Simulation summary

When the reaction OH* + benzotriazole → C6H4N3* + H2O on amorphous SiO₂ with 4.1×10¹⁴ OH/cm² (1.45 nm² supercell, gas pressure 10 Pa) is calculated with transition-state theory on rev-vdW-DF2//r2SCAN+rVV10 (remark: this method missed its lab check on sticking probabilities; one patch of a glass that a learned potential made; the slab has a lower form), the kB T² d ln k/dT for the reaction from the adsorbed state at 250 °C is 1.22 eV, the log10 of the first-order rate constant for reaction of the adsorbed species, in s⁻¹, at 250 °C is 0.9, the log10 of the rate constant of the reverse reaction in s⁻¹ at 250 °C is 8.9 and the base-10 logarithm of the reactive sticking coefficient, 250 °C is -5.4.